Task: estimate the MACE-MPA-0 (machine-learned potential) result for the strontium magnesium phosphide SrMg₂P₂ [I4/mmm].
Answer: lowest ω_opt(Γ) (< 0 if imaginary) 27.65 cm-1